{"formula": "adsorbate-free Rh(111)", "case": "surface Rh atom (bonded to 9 Rh, and to Ta of the adsorbate; 0.1 Å above the adsorbate-free surface's top heavy atom) beside intact adsorbed Ta(NMe2)5, coverage 1.01 × 10¹⁴ cm⁻²", "xc": "r²SCAN+rVV10", "remark": "at best metastable, as a reacted form is lower", "minimum Rh–Rh bond length [Å]": 2.66, "longest Rh–Rh bond [Å]": 2.76, "surface–adsorbate Rh–Ta bond length [Å]": 2.69}